{"compound": "short-circuited Pt(111)/Hf0.5Zr0.5O2(111)/Pt(111) capacitor with the film in the ferroelectric Pca2_1 phase", "system": "6 cation planes thick, ordered alloy, fcc Pt strained to fit the film, abrupt single-domain model, polarization counted from cubic fluorite, with Nb in place of all the outermost cations and 1/2 O added for each outermost cation at its top interface, polarized away from the top interface", "method": "LDA on r2SCAN+rVV10 geometries", "remark": "not checked against measurements; an electrode reconstructed; an electrode reconstructed in the reference capacitor", "change in electron barrier height at the top interface relative to the stoichiometric interface [eV]": -0.36}
{"compound": "amorphous In-Ga oxide (In:Ga = 3:1)", "system": "O atom (neighbours Ga at 1.88 Å (which has 4 O), In at 2.17 Å (5 O), In at 2.19 Å (6 O), In at 2.29 Å (6 O)), defect-free, quenched sample 5", "method": "r2SCAN ΔSCF", "remark": "not checked against measurements; a learned potential made the glass", "O 1s chemical shift in binding energy, referenced to the average of all O sites in the defect-free film [eV]": 0.59}
{"compound": "clean (2 × 1) Si(001) surface", "system": "band of the antisymmetric C-H stretch of CH3 bonded to Si (2 modes per cell) at the reacting site after the step SiH3CH3(g) → SiH2CH3* + H* (at the two atoms of one dimer (bare Si and bare Si)), lateral cell size 2.4 nm²", "method": "r2SCAN+rVV10", "remark": "not checked against measurements; the product may have lower forms", "surface-normal component of the infrared intensity per cell [km/mol]": 3.0}
{"compound": "Si2Cl6* dissociation to SiCl2SiCl3* and Cl* on Mo/Si-terminated t-MoSi2(110)", "method": "r2SCAN+rVV10//rev-vdW-DF2", "remark": "the same calculation in rev-vdW-DF2 missed its lab check; the barrier may be too low, as DFT didn't follow the whole path; it probably has a faster way to split", "forward barrier Ea,fwd, referenced to the adsorbed reactant [eV]": 0.08, "transition-state energy referenced to the vapour-phase reactant [eV]": -1.89}
{"compound": "amorphous InGaZnO_x (In/Ga/Zn molar ratio 2/1/1)", "system": "O atom (bonded to 1 In, 1 Ga and 1 Zn; to 1 In, 2 Ga and 1 Zn without the defect; 2.36 Å from the defect) at an O vacancy holding one H (charge -1; as H on metal; the missing O was bonded to 1 In and 2 Ga; nearest metals Ga at 1.9 Å, Ga at 2.0 Å, In at 2.3 Å, In at 3.0 Å and Zn at 3.5 Å)", "method": "DFT (r2SCAN)", "remark": "not checked against measurements; a learned potential made the glass; it may ionize in a larger cell; metals trap two of the electrons, and in HSE06 such forms are almost never as stable as charge +1; without the cell's charged background, about 0.2 eV higher per unit of positive charge; with the core hole its sign may differ", "initial-state ΔBE(O 1s) vs. the O mean in the defect-free film [eV]": 0.25, "defect-induced initial-state shift in the O 1s binding energy of the same atom [eV]": 0.11}
{"compound": "amorphous InZnO_x (In/Zn = 5/1)", "system": "In atom (bonded to 6 O; 3.06 Å from the defect) at interstitial H (charge -1; as H on metal; nearest metals In at 1.9 Å, In at 2.0 Å, In at 2.9 Å, In at 3.1 Å and In at 3.3 Å)", "method": "DFT (r2SCAN)", "remark": "such values missed their lab check, which had only other elements; a learned potential made the glass; usually not the lowest form at this charge; includes a lasting rearrangement of the glass", "nuclear quadrupole interaction constant C_Q(¹¹⁵In) [MHz]": 147, "asymmetry ηQ of the quadrupole coupling tensor": 0.29}
{"compound": "normally bonded Si-Si pair close to the interface in SiO2-on-Si(001) model 2", "system": "1.9 Å into the Si from interface 1, total charge 0, reaction: Si-Si + NH3 → Si-NH2 + H-Si", "method": "r2SCAN+rVV10", "remark": "one path at one site in one model; an end point may not be fully relaxed; not checked against measurements", "EFS − E(site⁰) − E(NH3, gas) [eV]": -0.23}
{"compound": "tetragonal HfSiO4 (hafnium(IV) silicate)", "space_group": "I4_1/amd", "system": "Y atom occupying a Hf lattice site, charge 0, spin 1/2, about C1 symmetry, nucleus: Si with 4 O at 1.60 to 1.66 Å, 1.66 Å from the atom with the most spin", "method": "PBEsol on HSE06 geometries", "remark": "the defect's images may have set the spin's place; the isotropic part lacks core polarization", "²⁹Si isotropic hyperfine coupling constant [MHz]": 17.0, "anisotropic HF interaction constant b for ²⁹Si (defined by A∥ = a + 2b) [MHz]": -0.59}
{"compound": "Zn-Ge co-doped h-BN-like GaN (16.7% Zn, 16.7% Ge of cation sites), constrained to be planar", "system": "no applied stress, one SQS realization with cell contents Ga32Zn8Ge8N48", "method": "r2SCAN+rVV10", "volume/cation [Å3]": 22.24, "ratio of lattice constants c/a": 1.421}
{"compound": "single Al adatom on Cu(100) with both in-plane lattice constants reduced by 3%", "method": "RPBE", "remark": "the same calculation in r2SCAN+rVV10 missed its lab check on metal adatoms", "ΔE_ads from the free atom (negative = exothermic) [eV]": -2.969}
{"compound": "Sn-doped InAs (F-43m, 6.25% of As sites substituted, 1.1×10²¹ cm⁻³)", "system": "neutral dopant repeated periodically, cell clamped at the dopant-free r2SCAN+rVV10 lattice, SO coupling ignored", "method": "LAK on r2SCAN geometries", "remark": "the same calculation in HSE06 missed its lab check", "Burstein–Moss shift of the undoped host at the same hole concentration in the rigid-band approximation [eV]": 0.534, "optical effective mass m*_opt (undoped host, rigid bands, same hole concentration) [m_0]": 0.516, "unscreened ħω_p (undoped host, rigid bands, same hole concentration) [eV]": 1.72}
{"compound": "one Cl atom on suspended graphene containing a double vacancy with its 4 rim C atoms replaced by O", "method": "r2SCAN+rVV10", "remark": "r2SCAN+rVV10 missed the one such barrier measured; bonds of the sheet break open; the atom probably desorbs more easily than it passes", "ΔE‡ for passage through the sheet (from the landing site) [eV]": 2.68}
{"compound": "oxygen vacancy near the interface of silicon (001) with Al2O3", "system": "interface 2 (bottom Si(001) face against a-Al2O3), d = 5.3 Å into the Al2O3, site bonded to 3 Al atoms", "method": "hybrid DFT (HSE06)", "remark": "one site in one model; a metastable level; this method missed its lab check; includes rebonding", "ΔQ between the relaxed geometries of charge states +1 and 0 [amu^½ Å]": 9.9}
{"compound": "uncovered (111) face of platinum", "system": "surface Pt atom (bonded to 9 Pt, and to O of the adsorbate; level with the adsorbate-free surface's top heavy atom) beside intact adsorbed acetylacetone (enol), at a coverage of 0.94/nm²", "method": "r2SCAN+rVV10", "shortest Pt-Pt bond distance [Å]": 2.72, "largest bond length d(Pt–Pt) [Å]": 2.97, "surface–adsorbate Pt–O bond length [Å]": 2.09}
{"compound": "initially bare monoclinic HfO2(-111), then modified (O replaced by 2 F: 1.5 per nm²)", "system": "recoil ejection of HfF from the surface, kick along the outward normal to the group HfF as a whole with ligands that it shared with its neighbours, which has 6 Hf-O and 1 F-Hf bonds to the surface and whose Hf lies 1.93 Å below the highest atom, 1.31 nm² cell at 0 K", "method": "RPBE on r2SCAN geometries", "remark": "not checked against measurements", "single-point removal energy of neutral HfF with no geometry optimization [eV]": 18.64}
{"compound": "a-Hf2Si2O5N2", "system": "one N2 molecule, at the bottleneck of one simulation cell, centered 1.81 Å from the nearest atom of the unperturbed glass, shortest guest–host contact N···Hf 2.11 Å", "method": "rev-vdW-DF2 on r2SCAN+rVV10 geometries", "remark": "not checked against measurements; a learned potential made the glass; bonds of the glass change; for the intact gas, which may also react with the glass", "activation energy for permeation, from the gas phase to the top of the easiest path through the glass [eV]": 3.99, "energy barrier for diffusion along the easiest path through the glass (highest point minus lowest-energy site) [eV]": 3.00}
{"compound": "amorphous Ga-Zn oxide (Ga:Zn = 1:2)", "system": "O atom (bonded to 1 Ga and 3 Zn; 3.29 Å from the defect) at an O vacancy (charge 0; the missing O was bonded to 1 Ga and 3 Zn; nearest metals Zn at 1.4 Å, Ga at 1.7 Å, Zn at 2.5 Å, Zn at 2.7 Å and Zn at 2.8 Å)", "method": "LAK on r2SCAN geometries", "remark": "such values missed their lab check; a learned potential made the glass; the sign means little, as η is near 1", "¹⁷O quadrupole coupling C_Q (eQV_zz/h) [MHz]": -2.33}
{"compound": "rutile GeO2", "space_group": "P42/mnm", "system": "Ni on Ge's site, charge -2, spin 1, about D2h symmetry, nucleus: Ge with 6 O at 1.81 to 1.96 Å, 3.39 Å from the atom with the most spin, mean of 4 alike", "method": "hybrid DFT (HSE06)", "remark": "the isotropic part lacks core polarization", "a_iso(⁷³Ge) [MHz]": -1.04, "⁷³Ge axial hyperfine parameter b (defined by A∥ = a + 2b) [MHz]": -0.09}
{"compound": "the reaction TiI4* + Si* → TiI3* + SiI* on Si/Ti-terminated Ti5Si3(0001)", "method": "optB88-vdW//rev-vdW-DF2", "remark": "this method puts whole depositions too far uphill; the program warned about an electronic state", "ΔE_rxn (species adsorbed separately) [eV]": -0.76}
{"compound": "amorphous In2O3", "system": "O atom (bonded to 3 In; 2.91 Å from the defect) at interstitial H (charge +1; as a hydroxyl; nearest metals In at 2.6 Å, In at 2.7 Å, In at 2.7 Å, In at 2.9 Å and In at 2.9 Å)", "method": "LAK on r2SCAN geometries", "remark": "such values missed their lab check; a learned potential made the glass", "¹⁷O quadrupole coupling C_Q (eQV_zz/h) [MHz]": 2.34}
{"compound": "amorphous GaZnO_x (Ga/Zn = 2/1)", "system": "Ga atom (bonded to 4 O; 2.45 Å from the defect) at interstitial H (charge -1; as a hydroxyl; nearest metals Ga at 2.4 Å, Zn at 2.6 Å, Zn at 2.7 Å, Zn at 3.1 Å and Ga at 3.2 Å)", "method": "HSE06 on r2SCAN geometries", "remark": "such values missed their lab check; a learned potential made the glass; metals trap two of the electrons; the sign means little, as η is near 1", "quadrupole interaction constant C_Q of the ⁷¹Ga nucleus [MHz]": 17.5}
{"compound": "HfZrO4", "space_group": "Pc", "system": "Ga on Hf's site next to Ti on Hf's site, polar orthorhombic phase, Hf and Zr in alternate (001) planes, charge 0, spin 1/2, about C1 symmetry, nucleus: Ti with 7 O at 1.85 to 2.38 Å, part of the defect, 1.85 Å from the atom with the most spin", "method": "r2SCAN on HSE06 geometries", "remark": "a lower, rearranged state exists", "atomic spin population (Voronoi partitioning) [electrons]": -0.030}
{"compound": "4H-carborundum", "system": "Mg–C complex (Mg_Si–C_i), 4H polytype, charge +1, spin 1/2, on the quasi-cubic site of Si, about Cs symmetry, nucleus: C with 3 C at 1.52 to 1.66 Å and 1 Mg at 1.91 Å, part of the defect and with the most spin", "method": "DD-PBE0 on HSE06 geometries", "carbon-13 contact hyperfine coupling [MHz]": 170, "axial component b of the carbon-13 hyperfine tensor (A∥ = a + 2b) [MHz]": 53.7, "atomic spin population (Voronoi partitioning) [electrons]": 0.501}
{"compound": "BaF2 bulk", "space_group": "Fm-3m", "system": "etch reaction BaF2(s) + 2 H(Me2amd)(g) → Ba(Me2amd)2(g) + 2 HF(g) (Me2amd = N,N'-dimethylacetamidinate)", "method": "RPBE//r2SCAN+rVV10", "remark": "only r2SCAN+rVV10 has a lab check's verdict", "overall ΔE per removed atom [eV]": 4.44}
{"compound": "fivefold site on the (100) surface of ScF3", "system": "reaction Sc(OiPr)3* → Sc vacancy + Sc(OiPr)3(g) at a top Sc atom (originally bonded to 5 F), lateral cell area of 1.62 nm²", "method": "r2SCAN+rVV10", "remark": "not checked against measurements; a state may be metastable; includes a rearrangement of the surface; the vacancy's form may be peculiar to r2SCAN+rVV10", "energy required for desorption of the etch product [eV]": 5.60}
{"compound": "Si-Ge bond breaking by OH⁻(aq) in SiGe modeled as a SiH2(GeH3)-GeH3 cluster", "system": "1 M etchant, 4 more waters treated explicitly, associative channel", "method": "LC-ωPBE-D3(BJ)/SMD//B3LYP-D4", "remark": "this method missed its lab check; the change with temperature is unreliable; ωB97M-V's barriers for Ge and SiGe are far above those from measured etch rates", "per-bond log10 TST rate (rate in s⁻¹) for 1 M etchant at T = 80 °C": 3.0}
{"compound": "amorphous SiBCN with 8% H (modelled as Si28B24N54C8H10)", "system": "reaction B-N + CH3OH → B-OCH3 + H-N of one molecule with one B-N bond, at one 1.44 Å bond picked as typical, with the attacked B bonded to 2 N and 1 C, and the leaving N to 2 B and 1 Si at angles of 117° and 121° to the bond", "method": "transition-state theory on r2SCAN+rVV10", "remark": "not checked against measurements; the glass is a bond-switching model; other bonds change too; this glass's gap and easiest reactions may be those of defects; may be several orders of magnitude too high; the attacked bond doesn't fully break; counted from a lower form of the glass; no tunnelling or back reaction", "reaction rate per bond at 25 °C in equilibrium with a gas reservoir at 1 bar (log10 of the value in s⁻¹)": -17.4}
{"compound": "Ge dangling bond with three Ge back-bonds in the near-interface region of Ge(001) covered by SiO2", "system": "0.7 Å into the Ge from interface 1, total charge 0, reaction: Ge• + HCl → Ge-Cl + H", "method": "hybrid DFT (HSE06)", "remark": "one path at one site in one model; the released atom ends up bonded, not free; an end point may not be fully relaxed; the reactants have a lower arrangement; not checked against measurements", "ΔEIS vs. DB⁰ + HCl(g) [eV]": 0.90}
{"compound": "amorphous InGaO_x (In/Ga = 1/1)", "system": "Ga atom (bonded to 4 O at 1.82 to 1.88 Å), melt-quench model no. 7, without defects", "method": "r2SCAN with semicore states", "remark": "such values missed their lab check; a learned potential made the glass", "quadrupole interaction constant C_Q of the ⁷¹Ga nucleus [MHz]": 11.1}
{"compound": "antiparallel bilayer of CdI2-type ZnBr2 on GaSe midway between AbbA BaC and AbbA CbA stacking", "system": "stacking order: bottom → top, anions: uppercase, in-plane lattices: strained to match", "method": "rev-vdW-DF2", "remark": "not checked against measurements", "potential step (top vacuum minus bottom vacuum) [mV]": 66.1}
{"compound": "amorphous GaZnO_x (Ga/Zn = 1/5)", "system": "O atom (bonded to 1 Ga and 3 Zn; 3.23 Å from the defect) at an O vacancy holding two H (charge 0; as two H on metals; the missing O was bonded to 1 Ga and 3 Zn; nearest metals Ga at 1.8 Å, Zn at 2.0 Å, Zn at 2.7 Å, Zn at 2.8 Å and Zn at 3.1 Å)", "method": "DFT (r2SCAN)", "remark": "such values missed their lab check; a learned potential made the glass", "¹⁷O quadrupole coupling C_Q (eQV_zz/h) [MHz]": 3.49, "asymmetry ηQ of the quadrupole coupling tensor": 0.23}
{"compound": "a-SiO2 functionalized with OH at 4.1 groups/nm²", "system": "C atom (in C12H28HfO4; bonded to H, O and 2 C; C-O 1.48 Å, C-C 1.51 Å) of reacted Hf(OiPr)4 (split into C9H21HfO3 (on O) and C3H7O (on Si)), at a coverage of 0.34/nm²", "method": "HSE06 ΔSCF on r2SCAN+rVV10 geometries", "remark": "its lab check passed, but had no case like this; one small patch, and a learned potential made the glass; the surface is metastable, as it has a lower form; other products may be lower", "binding energy Eb of the carbon 1s level with respect to the vacuum level of the surface without adsorbates (calibrated to one measured line) [eV]": 292.24}